compound & space group & system & method & remark & result \\
\hline
the gas-phase dissociation ZnH(OSiMe3) → Zn(OSiMe3) + H & - & - & B2GP-PLYP-D3(BJ)//ωB97X-D3(BJ) & not checked against measurements & bond dissociation energy at 0 K 3.40 eV \\
amorphous SiO$_{2}$ with an OH coverage of 4.1 nm⁻² & - & etch step (*O)SiF3 + HF(g) → *OH + SiF4(g) (HF breaking the last Si-O back bond, with a neighbouring group of the surface as the proton's relay; once the site has reacted with 2 HF), Si site with initial d(Si–F) = 1.56, 1.57, 1.57 Å and d(Si–O) = 1.60 Å, 1.45 nm² supercell & r2SCAN+rVV10 & this method missed its lab check on barriers; a lower path may exist; one patch of a glass that a learned potential made; one site of one small amorphous model; the surface is metastable, as it has a lower form & activation barrier (from the adsorbed state) 0.77 eV; transition-state energy (relative to the separated reactants) 0.11 eV; reverse barrier (from the adsorbed products) 0.68 eV \\
wurtzite Al$_{0.75}$Sc$_{0.25}$N alloyed with Ti at 8.33% of the metal sites and C at 8.33% of the non-metal sites & - & fully relaxed, single Al$_{32}$Sc$_{12}$Ti$_{4}$C$_{4}$N$_{44}$ SQS & r2SCAN+rVV10 & - & mean Bader charge of Al 2.49 e; mean Bader charge of Ti 1.94 e; mean Bader charge of Sc 1.89 e; mean Bader charge of N -2.27 e; mean Bader charge of C -2.50 e \\
aqueous cleavage of the Si-N bond of SiF3-NHSiH3 (a cluster model of silicon nitride) by NH2OH (by its O) & - & 3 added explicit waters, c(etchant) = 1 mol/L, along the associative path & LC-ωPBE-D3(BJ)/SMD//B3LYP-D4 & this method missed its lab check & Gibbs energy of the fourth transition state relative to the separated reactants (H transfer, 25 °C) 6.7 kJ/mol; Gibbs energy of the fourth intermediate relative to the separated reactants (adduct, 25 °C) -20.6 kJ/mol; Gibbs energy of the fifth intermediate relative to the separated reactants (adduct, 25 °C) -46.8 kJ/mol; Gibbs energy of the sixth transition state relative to the separated reactants (Si-N breaks, 25 °C) -22.0 kJ/mol; Gibbs energy of the product complex relative to the separated reactants (25 °C) -42.9 kJ/mol \\
MeNH2 adsorbed on Si(100)-(2×1), with one H on each dimer atom & - & 0.85 intact molecules per nm² & RPA@PBEsol//r2SCAN+rVV10 & not checked against measurements & adsorption energy (negative if bound) -0.20 eV \\
one excess H2O in molecular or dissociated (2 OH) form in a-InGaZnO$_{4}$ with its density lowered to 5.24 g/cm³ & - & Fermi level at the conduction band minimum, against water vapour & HSE06 & a learned potential made the glass; not checked against measurements, and a related check on crystals missed; without dispersion & standard deviation over sites beside voids of the formation energy (charge 0, as two hydroxyls) 0.22 eV; standard deviation over sites beside voids of the formation energy (charge 0, as a whole molecule) 0.23 eV \\
β-LiPb & - & - & PBEsol + Boltzmann transport with electron-phonon scattering & the same calculation in r2SCAN missed its lab check; the lattice has imaginary phonons at 295 K in one or more functionals; the phonons aren't converged & phonon-limited resistivity at 295 K 12.7 μΩ cm; electron mean free path at 295 K, as ρλ over the phonon-limited resistivity 6.55 nm \\
tetragonal ZrO$_{2}$:Sc,Nb (P42/nmc, 6.25% Sc and 6.25% Nb relative to all cations) & - & fully relaxed, single Zr$_{28}$Sc$_{2}$Nb$_{2}$O$_{64}$ SQS & r2SCAN+rVV10 & - & density 5.978 g/cm³; effective polar phonon frequency 203 cm-1 \\
monoclinic (P21/c) Hf0.5Zr0.5O2 with Sc on 12.5% of the cation sites and Nb on 12.5% of the cation sites & - & stress-free, one quasi-random Hf12Zr12Sc4Nb4O64 cell & LDA & - & mean static permittivity (at fixed strain) 19.9; lowest principal static permittivity (at fixed strain) 16.0; middle principal static permittivity (at fixed strain) 20.8; highest principal static permittivity (at fixed strain) 22.9 \\
disilicon dinitride oxide & Cmc2$_{1}$ & complex formed by an oxygen-on-nitrogen antisite and a vacant silicon site, global-minimum configuration found for each charge state & HSE06 & not checked against measurements & transition level above valence band (+1/0) 1.33 eV; pressure coefficient of the transition level's height above the valence band (+1/0) -4 meV/GPa; pressure coefficient of the transition level's depth below the conduction band (+1/0) 62 meV/GPa \\
polar orthorhombic (Pca21) ZrO2 with Be on 3.12% of the cation sites and compensating vacancies on 1.56% of the O sites & - & (001) film at -2% biaxial strain, one quasi-random Zr31BeO63 cell & r2SCAN+rVV10 & not checked against measurements & mean static permittivity (at fixed strain) 25.8; static permittivity normal to the film (at fixed strain) 32.0; mean optical permittivity 4.98; static permittivity along the long axis a (at fixed strain) 20.4; static permittivity along b (at fixed strain) 25.1; static permittivity along the polar axis c (at fixed strain) 32.0 \\
amorphous Ga-Zn oxide (Ga:Zn = 1:1) & - & Zn atom (bonded to 4 O at 1.93 to 2.06 Å), defect-free, quenched sample 1 & LAK on r2SCAN geometries & such values missed their lab check; a learned potential made the glass & quadrupole coupling C_Q of ⁶⁷Zn -15.6 MHz \\
zinc-blende gallium(III) arsenide & - & chromium incorporated on the gallium sublattice, net magnetization 2 μB (q = +1), 3 μB (q = 0) & DD-r2SCAN & may be a broken-symmetry spin state; such values missed their lab check & vertical emission energy if radiative (electron capture at charge +1) 1.05 eV; vertical photoionization energy (electron release from charge 0) 1.32 eV; vertical photoionization energy (hole release from charge +1) 0.30 eV \\
α-aluminium oxide & R$\bar{3}$c & complex formed by gallium incorporated on the aluminum sublattice and nitrogen incorporated on the oxygen sublattice, charge -1, atom: Ga with 1 N at 1.83 Å and 5 O at 1.92 to 2.13 Å, part of the defect & HSE06 ΔSCF on r2SCAN geometries & such values missed their lab check, which had only other elements & core-level Ga 2p binding-energy shift (relative to Ga on Al's site at charge 0) -1.06 eV \\
intermediate complex on the reactant side of the transition state for the gas-phase insertion MoCl$_{4}$ + SiH$_{2}$ → Mo(SiH$_{2}$Cl)Cl$_{3}$ & - & triplet spin state & ωB97X-D3(BJ) & - & entropy at 298 K and 1 bar relative to the separated reactants -141.2 J/(mol K); Mo-H distance (additional bond between the two reactants) 1.92 Å; Mo-H Mayer bond order (additional bond between the two reactants) 0.35; total Hirshfeld charge on the first reactant's atoms 0.05 e; net spin population on the first reactant's atoms 1.96 \\
the gas-phase dissociative ionization e⁻ + SnCl2(PMe3) → SnCl(PMe3) + Cl⁺ + 2 e⁻ & - & - & B2GP-PLYP-D3(BJ)//ωB97X-D3(BJ) & not checked against measurements & thermochemical threshold energy at 0 K 16.88 eV \\
gas-phase dissociative ionization e⁻ + EtPO3H2 → CH3CH2PO2OH + H⁺ + 2 e⁻ & - & parent molecule: ethylphosphonic acid & r2SCAN-D4//ωB97X-D3(BJ) & not checked against measurements & thermochemical threshold energy at 0 K 18.03 eV \\
HfSi2 & Cmcm & Si vacancy & PBEsol & the same calculation in r2SCAN missed its lab check on diffusion in compounds & migration barrier (along a) 1.30 eV; activation energy of diffusion, formation plus migration (along a, stoichiometric crystal at 300 °C) 2.13 eV; migration barrier counted from the lowest metastable state on its path (along a) 0.69 eV; migration barrier (along b) 1.75 eV; activation energy of diffusion, formation plus migration (along b, stoichiometric crystal at 300 °C) 2.57 eV; migration barrier (along c) 0.35 eV \\
bare Ru(0001) & - & Mo(C6H6)2 adsorbed, 1.01 nm² cell & rev-vdW-DF2//r2SCAN+rVV10 & this method missed its lab check on desorption; a structure isn't fully relaxed; crowded by its periodic images; the adsorbed molecule has a nearly broken bond & molecular adsorption energy (negative if bound) -3.97 eV \\
In$_{2}$O$_{3}$ (amorphous) & - & O atom (bonded to 3 In; to 4 In without the defect; 3.66 Å from the defect) at an O vacancy holding two H (charge +2; as one H on metal and a hydroxyl; the missing O was bonded to 4 In; nearest metals In at 2.1 Å, In at 2.5 Å, In at 2.8 Å, In at 2.9 Å and In at 3.5 Å) & LAK on r2SCAN geometries & such values missed their lab check; a learned potential made the glass & quadrupole coupling C_Q of ¹⁷O 2.07 MHz \\
amorphous HfAl2O5 & - & reaction Hf-O + HF → Hf-F + H-O of one molecule with one Hf-O bond, at one 2.29 Å bond picked as typical, with the attacked Hf bonded to 7 O, and the leaving O to 3 Hf at angles of 94° and 103° to the bond & r2SCAN+rVV10 & this method missed its lab check on reaction energies; a learned potential made the glass; other bonds change too; the search is unsure in glasses with a metal; the molecule falls apart with no barrier & reaction energy (from the free gas and the empty glass, negative if favourable) -0.76 eV \\
rutile-structured TiO$_{2}$ with 2 aluminum substituted for titanium and 1 missing oxygen atom per 12 formula units & - & single quasirandom supercell with P1 symmetry at zero stress & DD-PBE0 on r2SCAN+rVV10 geometries & not checked against measurements & calculated band gap 3.32 eV \\
gas-phase dissociation Nb(NMe2)4⁻ → Nb(NMe2)3⁻ + NMe2 & - & - & ωB97M-V//ωB97X-D3(BJ) & not checked against measurements; a ground state's spin is unsure; the ion is at best metastable & dissociation energy at 0 K 3.11 eV \\
substitutional La on the W site in freestanding 2H-WS$_{2}$ monolayer & - & - & HSE06 & such sites, shapes and spins missed their lab check & net spin moment (charge -2) 1 μB; distance from the La atom to its nearest neighbour, S (charge -2) 2.70 Å; Bader charge of the La atom (charge -2) 1.58 e \\
bare Mo(110) slab & - & reaction Ru(tmm)(CO)3 → Ru(tmm)(CO)2* + CO* (Ru(tmm)(CO)3 = tricarbonyl(trimethylenemethane)ruthenium) at a full inhibitor layer of 3-hexyne (bound by hexyne → C6H9* + ½ H2; 3.3 per nm²), 1.54 nm² supercell & r2SCAN+rVV10 & not checked against measurements; from a constrained structure, not a true saddle & transition-state energy (relative to the separated reactants) 1.39 eV; activation barrier (from the adsorbed state) 1.90 eV; shift of the transition-state energy by the inhibitor (inhibited less uninhibited surface, each at its best site) 6.74 eV \\
gas-phase dissociation SnMe2(NH2)2 → SnMe(NH2)2 + CH3 & - & - & PBE0-D3(BJ)//ωB97X-D3(BJ) & not checked against measurements & bond dissociation energy at 0 K 2.72 eV \\
bare Cu(111) slab & - & reaction HfCl4 → HfCl3* + Cl* at a full inhibitor layer of pivalic acid (bound by tBuCOOH → C5H9O2* + ½ H2; 3.4 per nm²), 1.48 nm² supercell, gas pressure 10 Pa & transition-state theory on r2SCAN+rVV10 & not checked against measurements; from a constrained structure, not a true saddle; the inhibitors move aside, over an unknown barrier; the top may be a constrained point on the way into the layer; with estimated vibrations & Arrhenius activation energy of the reaction from the adsorbed state (250 °C) 0.88 eV; log10 of the prefactor of the reaction from the adsorbed state in s⁻¹ (250 °C) 12.1; log10 of the rate constant of the reaction from the adsorbed state in s⁻¹ (250 °C) 3.6; log10 of the reverse rate constant in s⁻¹ (250 °C) -8.7; log10 of the reaction probability per collision (250 °C) -10.6 \\
interstitial H at the coincidence interface of NiAl(110) with bcc Ta(110) & - & 0.70 nm² of interface per solute atom, supercell with 2:3 surface cells, rotation angle 0°, in-plane strains in Ta of 0.1% and 0.1% & PBEsol & the same calculation in r2SCAN missed its lab check; an idealized interface, with no sites tried inside the Ta; the conductor would break within itself first & Rice-Wang change in the work of separation per solute atom (negative if embrittling) (solute on the NiAl fracture surface) -0.10 eV \\
(10$\bar{1}$0)-oriented 180° domain wall in Al$_{0.750}$Sc$_{0.250}$N with the wurtzite structure & - & zigzag IDB*, single disorder realization, 216 sites & LDA on r2SCAN+rVV10 geometries & not checked against measurements & wall energy 165 mJ/m²; mean barrier for the wall to move one step, held flat 365 mJ/m² \\
gas-phase dissociative electron attachment e⁻ + AlMe(OAc) → Al(OAc) + CH3⁻ & - & - & ωB97M-V//ωB97X-D3(BJ) & not checked against measurements & thermochemical threshold energy at 0 K 1.66 eV \\
amorphous indium gallium zinc oxide with an atomic ratio of In:Ga:Zn = 10:1:1 & - & O atom (bonded to 3 In; 3.31 Å from the defect) at an O vacancy holding one H (charge -1; as H on metal; the missing O was bonded to 3 In; nearest metals In at 2.1 Å, In at 2.1 Å, In at 3.1 Å, In at 3.6 Å and Ga at 3.7 Å) & r²SCAN & such values missed their lab check; a learned potential made the glass; it may ionize in a larger cell; metals trap two of the electrons, and in HSE06 such forms are almost never as stable as charge +1; includes a lasting rearrangement of the glass & quadrupole coupling C_Q of ¹⁷O 4.30 MHz; field-gradient asymmetry η 0.20 \\
fifth transition state in the aqueous cleavage of the Si-N bond of Si(NHSiH3)(NH2)2-NHSiH3 (a cluster model of silicon nitride) by acid hydrolysis with H3O⁺ & - & 3 further explicit waters, etchant at 1 mol/L, associative path; at this point: Si-N breaks & B3LYP-D4/C-PCM & - & Si-N distance (bond to the leaving group) 2.508 Å; magnitude of the imaginary frequency 140 cm-1 \\